Calculated properties

Formula; Space group; Method; Mean bond length at the Hf site for 10-fold coordination [Å]; Mean bond length at the Ti site for 10-fold coordination [Å]
HfTi3Ni4Ga2Bi2; C2; HSE06; 2.799; 2.778